DFT results

Within r2SCAN meta-GGA, Al on one Ir site paired with O displaced from the center of a second, vacant Ir site in Ir (space group Fm-3m) (108-site supercell, 1.79 Å apart, on lattice sites 2.72 Å apart, sharing no host neighbours, O beside 2 Ir) is found to have a shortest O-Ir distance of 2.00 Å and a displacement of O off the lattice site of 1.37 Å.